Simulation summary

formula; system; method; remark; result
initially bare Si(100), with buckled dimers (p(2×2)), after adding 13.5 F per nm²; one impact of a neutral 25 eV H atom, incident along the normal, on a line that passes 0.72 Å from F 1.0 Å above the top and 1.81 Å from Si 0.2 Å below the top, slab at 0 K, depths below the host's highest atom, negative above it; r2SCAN molecular dynamics; one trajectory, not a mean; "kinetic energy of the slab (at 44.7 fs) 1.47 eV; kinetic energy of the slab (at 86 fs) 1.45 eV"
bare (0001) surface of α-quartz SiO₂, closed by siloxane bridges; one impact of a neutral 25 eV Kr atom, incident along the normal, aimed at a point 0.1 Å from the highest Si atom, on a line that passes 1.57 Å from O at the top and 1.51 Å from O 0.1 Å below the top, slab at 0 K, depths below the host's highest atom, negative above it; r2SCAN molecular dynamics; one trajectory, not a mean; "kinetic energy of the slab (at 106.8 fs) 8.29 eV; kinetic energy of the slab (at 147.7 fs) 6.65 eV; kinetic energy of the slab (at 187.7 fs) 7.28 eV; kinetic energy of the slab (at 523 fs) 2.72 eV"